1. Na2CuP [Cmcm]: PET-OMat-S (machine-learned potential) formation energy per atom -0.39 eV/atom
2. TaNbMo [P3m1, #156]: r²SCAN+rVV10 formation energy per atom -0.09 eV/atom
3. In₃Ga₂AlAs₆ [P4̄m2, #115]: PET-OMAD-S+D3(BJ) (machine-learned potential) formation energy per atom -0.20 eV/atom
4. Tb₃Ni₃Ge₄ [I4̄3d, #220]: PBE formation energy per atom -0.60 eV/atom
5. Li₂Cd₂NAs [R3m, #160]: PBE (remark: doubtful: it includes the strain energy of another functional's geometry) formation energy per atom -0.13 eV/atom
6. TiMn3O6 [R3]: vdW-DF-cx (remark: doubtful: it includes the strain energy of another functional's geometry) formation energy per atom -2.20 eV/atom
7. SnPb₄Ge₅ [I4̄, #82]: LAK formation energy per atom 0.17 eV/atom
8. FePtNi₂ [P2/m, #10]: PBEsol formation energy per atom -0.12 eV/atom
9. InGa₃Al₂As₆ [Cm, #8]: PBEsol formation energy per atom -0.32 eV/atom
10. CaBaO₄ [P2₁/c, #14]: MACE-MPA-0+D3(BJ) (machine-learned potential) formation energy per atom -2.13 eV/atom
11. Hf₂PtNiSn₂ [R3m, #160]: MACE-MPA-0 (machine-learned potential) formation energy per atom -0.80 eV/atom
12. NiS (nickel(II) sulfide) [Fm3̄m, #225]: PBEsol (remark: doubtful: it includes the strain energy of another functional's geometry) formation energy per atom -0.30 eV/atom; vs measured: NiS (α): formation enthalpy = -82 kJ/mol
13. LaTaO4 [P21/c]: PBEsol formation energy per atom -3.17 eV/atom
14. TaSrSe₂ [P6̄m2, #187]: LDA (remark: doubtful: it includes the strain energy of another functional's geometry) formation energy per atom -0.75 eV/atom
15. TiNbSi₄ [F222, #22]: r2SCAN (remark: doubtful: it includes the strain energy of another functional's geometry) formation energy per atom -0.52 eV/atom
16. Ni₅Ge₂Al₃ [P4/mmm, #123]: PET-OMat-S (machine-learned potential) formation energy per atom -0.42 eV/atom